Q: What does GGA-PBEsol give for the band of the umbrella of CH3 bonded to N (3 modes per cell) at the reacting site after the step Si-H* + Hf(NEtMe)4 → Si-Hf(NEtMe)3* + HNEtMe on H-saturated Si(100)-2×1 (two H per dimer, one on each Si) (1.2 nm² cell) (remark: not checked against measurements; the product may have lower forms; rough, from few k-points)?
A: The infrared intensity (per cell, summed over both in-plane directions) is 42 km/mol.

Task: estimate the r2SCAN+rVV10 result for the band of the torsion of OH bonded to Si (one mode per cell) at the reacting site after the step O-H* + Mo(NtBu)2(NMe2)2 → O-Mo(NtBu)2(NMe2)* + HNMe2 on Q³ α-cristobalite SiO2(101) surface (4.9 SiOH nm⁻²) (1.6 nm² cell) (remark: not checked against measurements; the product may have lower forms).
Answer: infrared intensity (per cell, field normal to the surface) 3.6 km/mol